- pristine GaP(110), reaction Bi(CH3)3(g) → Bi(CH3)2* + CH3* (dissociative adsorption; Bi(CH3)2 goes to the P atom and CH3 to the Ga atom) at two bonded surface atoms (bare Ga and bare P), 1.25 nm² surface cell: r2SCAN+rVV10 (remark: charges from the smooth valence density) QTAIM charge on the reacting P atom at the transition state -0.89 e, QTAIM charge on the reacting Ga atom at the transition state 0.94 e, QTAIM charge on the reacting Bi atom at the transition state 1.16 e, QTAIM charge on the reacting C atom at the transition state -0.42 e
- hydroxylated α-Al2O3(0001) surface with 15.3 bridging OH groups per nm², band of the bend of OH bonded to two Al and Ru (the lower in wavenumber of 2 such; one mode per cell) at the reacting site after the step Ru(chd)(CO)3 → Ru(chd)(CO)2* + CO (chd = 1,3-cyclohexadiene), 1.4 nm² supercell: r2SCAN+rVV10 (remark: not checked against measurements; the product may have lower forms) absolute IR intensity A per cell (E-field perpendicular to the surface) 0.4 km/mol
- W(110), with half a layer of O in threefold hollows (2×1), reaction ZnEt2 → ZnEt* + Et* (dissociative adsorption), 1.13 nm² cell: RPBE//r2SCAN+rVV10 (remark: not checked against measurements) E_ads before reaction (negative = bound) 0.50 eV, reaction energy relative to the separated reactants -0.38 eV
- α-cristobalite SiO2(101) with 4.9 NH2 per nm², band of the rock of NH2 bonded to Si (mixed with the motion of the slab's own bonds; 7 modes per cell) at the reacting site before the step N-H* + HfCl4 → N-HfCl3* + HCl, 1.6 nm² cell: rev-vdW-DF2 (remark: not checked against measurements; one of several forms of this termination) absolute IR intensity A per cell (E-field perpendicular to the surface) 20 km/mol
- clean InN(0001)-(2×2) surface with In adatoms, reaction N2H4(g) → N2H3* + H* (dissociative adsorption; N2H3 goes to the In rest atom and H to the In adatom) at an adatom and the nearest rest atom (bare In and bare In), surface cell area 1.30 nm²: r2SCAN+rVV10 (remark: a structure isn't fully relaxed; its electronic state is in doubt; the surface has already gained unpaired spins) zero-point energy correction to the activation energy from the adsorbed state -0.24 eV, zero-point vibrational energy (ZPVE) correction to the adsorption energy of the reactant before it reacts 0.09 eV
- V_O near the orthorhombic HfO2(100)/amorphous Al2O3 interface, 0.1 Å from interface 2 in a-Al2O3, coordinated by 2 Al and 2 Hf: HSE06 (remark: one site in one model; the glass itself may hold the carrier; this method missed its lab check; includes rebonding) frozen-geometry -2 → -1 transition level above the valence-band top of orthorhombic HfO2 3.72 eV, structural relaxation energy after vertical charging, q = -2 to q = -1 1.75 eV, mass-weighted distortion ΔQ (-1/-2) 8.8 amu^½ Å
- the reaction H2* → 2 H* on Mo(110) precovered with 12.5 CO per nm², 1.12 nm² cell: r2SCAN+rVV10//rev-vdW-DF2 (remark: the same calculation in rev-vdW-DF2 missed its lab check on clean surfaces' barriers; getting through the layer probably has a higher barrier) reverse reaction barrier with respect to separately adsorbed products 2.20 eV
- AlN (aluminum nitride), Si_Al–v_Al, charge +1, spin 3/2, about C1 symmetry, nucleus: Al with 4 N at 1.87 to 1.92 Å, 5.05 Å from the atom with the most spin: DD-PBE0 on HSE06 geometries (remark: the ground state is unsure) ²⁷Al quadrupolar coupling constant -3.00 MHz, Voronoi spin population of the atom 0.001 electrons
- O-site vacancy in 5:1 In:Sc amorphous oxide (cation atomic ratio), average over 3 sites, each O site surrounded by 3 In + 1 Sc: HSE06 (remark: a learned potential made the glass; not checked against measurements; the RPA puts such levels lower in energy; leaves out sites that trap nothing; at some sites another trap is over 1 eV lower) +2/0 thermodynamic charge-state transition level below the conduction band minimum, one site for both charges -0.24 eV
- amorphous ternary oxide containing indium and gallium in a mole ratio of 2 to 1, In atom (neighbours O at 2.08, 2.10, 2.13, 2.19, 2.35 and 2.36 Å; nearest metal Ga at 3.16 Å), quenched structure 4, no defects: r2SCAN (remark: not checked against measurements; a learned potential made the glass) initial-state In 1s core-level shift (CLS) from the mean In binding energy in the defect-free film -0.25 eV
- germanium-doped AlAs (F-43m) with a dopant concentration of 6.8×10²⁰ atoms/cm³ (3.12% of the aluminum replaced), without spin-orbit coupling, periodic arrangement of neutral dopant atoms, undoped bulk r2SCAN cell dimensions: r2SCAN (remark: not checked against measurements) mean energy of the minority-spin Ge s level in the conduction band (above the valence band edge) 1.90 eV, bottom of the minority-spin Ge s level in the conduction band (above the valence band edge) 1.64 eV, top of the minority-spin Ge s level in the conduction band (above the valence band edge) 1.99 eV, filling of the minority-spin Ge s level in the conduction band 14 %, share on Ge of the minority-spin Ge s level in the conduction band 29 %
- hexagonal lanthanum oxide (space group P-3m1, trigonal), Ba_La center: HSE06 (remark: not checked against measurements) lower limit of the stable charge states -1 e
- SnO2 in the amorphous state, reaction Sn-O + H2O → Sn-OH + H-O of one molecule with one Sn-O bond, one bond selected for low ETS, r = 2.05 Å, CN(attacked Sn) = 5 O, CN(leaving O) = 3 Sn, θ(Sn–O–Sn) = 106° and 126° relative to the bond: r2SCAN on r2SCAN+rVV10 geometries (remark: barely checked against measurements; a learned potential made the glass; other bonds change too; probably about 0.2 eV too low, to judge by coupled cluster on molecules; the search is unsure in glasses with a metal; next to no barrier is left with zero-point energy; the attacked bond doesn't fully break) energy barrier relative to the most stable pre-reaction complex at the bond 0.03 eV
- H at an interstitial site in amorphous In-Sn oxide (In:Sn = 1:1 at. ratio), mean value over the sites: r2SCAN (remark: a learned potential made the glass; not checked against measurements) smallest single-jump barrier for the proton to move to another O, charge +1 0.78 eV
- p-OSG (SiCOH) with 2 CH3 per 3 Si (cell composition Si27C18O45H54), reaction Si-CH3 + H2S → Si-SH + CH4 of one molecule with one Si-CH3 bond, at one 1.84 Å bond picked as typical, with the attacked Si bonded to O at 1.62, O at 1.62, O at 1.64 and C at 1.84 Å, and the leaving C to H at 1.09, H at 1.09, H at 1.09 and Si at 1.84 Å at angles of 111°, 111° and 111° to the bond: r2SCAN on r2SCAN+rVV10 geometries (remark: the same calculation in r2SCAN+rVV10 missed its lab check on reaction energies; the glass is a bond-switching model) E_products − E_reactants (free molecule and empty glass as reactants, byproduct removed to the gas phase) -0.60 eV
- gas-phase dissociative electron attachment e⁻ + Sc(tBu)Cl2 → Sc(tBu)Cl⁻ (rearranged) + Cl: B2GP-PLYP-D3(BJ)//ωB97X-D3(BJ) (remark: not checked against measurements; spin-contaminated) 0 K thermochemical threshold energy 4.62 eV
- fluorine-terminated m-ZrO2(-111) with a F surface density of 18.0 nm⁻², ligand transfer F* + BCl3 → Cl* + BFCl2, which hands Cl to a top Zr atom (originally bonded to 5 F and 3 O; already with 1 Cl in place of as many F), surface unit cell of 1.33 nm²: r2SCAN+rVV10 (remark: a surface atom is also pulled from its site; the product has a lower form; the starting surface has a lower form; the surface is metastable, as it has a lower form) bond length of the newly formed Cl–Zr bond in the product state 2.31 Å
- the reaction SiH2Cl2* → SiH2Cl* + Cl* on Si-terminated PtSi(011) (axes b < a < c) precovered with 6.3 Cl per nm², 1.58 nm² cell: optB88-vdW//rev-vdW-DF2 (remark: the same calculation in rev-vdW-DF2 missed its lab check on clean surfaces' barriers; the barrier may be too high, as the path starts above the reactants' lowest state; the surface itself rearranges; the layer rearranges into a higher form than its reference, and a lower one may exist) ETS relative to the gas-phase reactant 1.92 eV
- bare Ir(111), band of the skeletal bend at C bonded to three C (mixed with the skeletal bend at CH bonded to two C and Ir; skeletal bend at CH bonded to two C and Pt; one mode per cell) at the reacting site after the step Pt(MeCp)Me3 → Pt(MeCp)Me2* + Me*, 1.0 nm² cell: r2SCAN+rVV10 (remark: other bonds also changed, which the equation doesn't show; the product may have lower forms) assigned motion's contribution to the vibrational band 24 %
- reaction SiH3Cl* → SiH3* + Cl* on Si-terminated CoSi2(111) precovered with 3.4 acac per nm², 1.49 nm² cell, acac: acetylacetonate: RPBE//rev-vdW-DF2 (remark: the layer has a lower arrangement that the search missed; the surface itself rearranges; the layer rearranges into a higher form than its reference, and a lower one may exist; only an estimate, as no saddle converged; the clean surface's cell may differ in width; it binds differently on the clean surface) coverage-induced shift of the transition-state energy from its clean-surface value, both relative to the gas phase 0.54 eV
- HF/HCl attack on the Si–O bond of Si(NH2)(OH)2–OSiH3 (SiON cluster model) in water, associative route in 1 M pre-associated etchant with 3 extra explicit solvent waters: r2SCAN-D4/SMD//B3LYP-D4 (remark: this method missed its lab check) ΔGRC relative to isolated reactants (T = 25 °C) -29.0 kJ mol⁻¹, free energy of the Si–F bond-forming transition state TS1 relative to the isolated reactants at 25 °C -15.8 kJ mol⁻¹, G_rel of the 1st intermediate (adduct, T = 25 °C, referenced to separated reactants) -53.4 kJ mol⁻¹, TS2 free energy referenced to the free reactants (H-transfer step, T = 25 °C) -30.0 kJ mol⁻¹, Gibbs free energy of the second intermediate (adduct) relative to the separated reactants at 25 °C -27.6 kJ mol⁻¹, ΔG(separated reactants → Si-O cleavage TS3) at 25 °C -10.5 kJ mol⁻¹
- Ni2Si (dinickel silicide) (space group Pnma, orthorhombic), Be_Si center, rich limits from the elemental reference phases or the onset of spontaneous vacancy formation, neglecting secondary compound phases: optB86b-vdW on r2SCAN geometries (remark: not checked against measurements) solution energy of Be under Ni-rich conditions, relative to bulk Be -1.26 eV, solution energy of Be under Si-rich conditions, relative to bulk Be 0.35 eV
- amorphous ternary oxide containing gallium and zinc in a mole ratio of 1 to 5, O atom (bonded to 1 Ga and 2 Zn; 2.94 Å from the defect) at an O vacancy holding two H (charge 0; as two H on metals; the missing O was bonded to 1 Ga and 3 Zn; nearest metals Ga at 1.8 Å, Zn at 2.0 Å, Zn at 2.7 Å, Zn at 2.8 Å and Zn at 3.1 Å): HSE06 on r2SCAN geometries (remark: such values missed their lab check; a learned potential made the glass) ¹⁷O quadrupolar coupling constant C_Q 5.64 MHz
- pristine platinum (111) substrate, surface Pt atom (bonded to H and 9 Pt; 0.1 Å above the adsorbate-free surface's top heavy atom; one of 3 alike) beside the adsorbed product of the step OMe* → H2C=O* + H* (earlier: OMe is adsorbed alone), adsorption density 0.94 nm⁻²: r2SCAN on r2SCAN+rVV10 geometries (remark: the program warned about the relaxation's electronic state; the product may have lower forms) ground-state partial charge on Pt from Bader analysis -0.02 e, Pt Bader charge (core-hole state, incl. hole charge) 0.04 e
- MgZnSe2 (space group P-4m2, tetragonal), Ga_Zn center, alloy with ordered site occupancies: r2SCAN+rVV10 number of unpaired spins in charge state +1 0.0, number of unpaired spins in charge state 0 1
- Al(hfac) adsorbed on Al/Cu-terminated η2-CuAl(001) (axes b < c < a), hfac: hexafluoroacetylacetonate: rev-vdW-DF2 (remark: this method missed its lab check) formation energy referenced to solid Al and gas-phase H2O, CH4, HF and H2 6.45 eV
- interstitial O atom just below the stepped (10-15) surface of ruthenium, 5 O* per cell, areal density 4.9 nm⁻², weakest-binding one moved to its minimum-energy site 2.15–4.3 Å under the surface, other O* staying adsorbed: RPBE on rescaled rev-vdW-DF2 geometries (remark: the same calculation in rev-vdW-DF2 missed its lab check on pure metals) energy difference ΔE with respect to O at the surface adsorption site 3.79 eV
- amorphous GeSe, reaction Ge-Se + NH3 → Ge-NH2 + H-Se of one molecule with one Ge-Se bond, at one 2.51 Å bond picked for a low product, with the attacked Ge bonded to 3 Se, and the leaving Se to 2 Ge at an angle of 101° to the bond: r2SCAN+rVV10 (remark: this method missed its lab check on reaction energies; a learned potential made the glass; other bonds change too; the attacked bond doesn't fully break) ΔrE relative to the infinitely separated molecule and glass, negative if exoergic 0.61 eV
- MoBr4* → MoBr3* + Br* on H-precovered, Si-terminated Mo3Si(110) (14.8 H/nm²), 1.35 nm² surface supercell: r2SCAN+rVV10//rev-vdW-DF2 (remark: the same calculation in rev-vdW-DF2 missed its lab check on clean surfaces' barriers; the layer rearranges into a higher form than its reference, and a lower one may exist; an adsorbed state may be short-lived) activation barrier relative to the adsorbed reactant 0.41 eV
- polar orthorhombic (Pca21) Hf0.5Zr0.5O2 with Be on 3.12% of the cation sites and compensating vacancies on 1.56% of the O sites, (001) film, -2% biaxial strain, Zr16Hf15BeO63 SQS cell, homogeneous polarization switching via Pbcm with O crossing the cation planes: HSE06 on r2SCAN+rVV10 geometries calculated band gap (at the transition state) 5.24 eV
- β2(2×4) InAs (001) slab with an otherwise bare surface, reaction C2H5* + H* → C2H6(g) (recombinative desorption) at a threefold atom at the trench's edge and the dimer atom that it bears (In-C2H5 and As-H), surface cell area 2.96 nm²: transition-state theory on RPBE//r2SCAN+rVV10 (remark: r2SCAN+rVV10 missed its lab check on barriers; a higher saddle may lie on the way) log10 k (k in s⁻¹) at 400 °C 1.6, log10 k (k in s⁻¹) at 550 °C 3.7, log10 k (k in s⁻¹) at 700 °C 5.1
- NbAl3 (niobium trialuminide) (space group I4/mmm, tetragonal), diffusion of interstitial S, at the highest saddle for in-plane diffusion in (001), S coordinated by 4 Al and 2 Nb, host Al displaced off lattice sites: r2SCAN q_Bader(S) -1.99 e, S Bader volume 19.5 Å3